Within r2SCAN+rVV10, tBuNH2 adsorbed on hydroxylated monoclinic HfO2(-111), with 2.3 terminal OH and 2.3 bridging OH per nm² (coverage 0.76 per nm², intact) (remark: not checked against measurements) is found to have an adsorption energy, negative when adsorption is favourable of -1.61 eV.